r²SCAN predicts that sulfur at the coincidence-lattice interface of copper (111) with the nitrogen-terminated (0001) face of WC-type TaN (most stable solute position, Γ = 1/0.66 atoms/nm², 4:3 interface supercell, twisted by 30°, TaN lattice strained -0.6% and -0.6%) (remark: an idealized interface, with no sites tried inside the TaN) has a shortest S-N distance from the solute of 1.73 Å, a Bader charge of the S solute of -0.15 e and a Voronoi volume of the S solute of 10.7 Å³.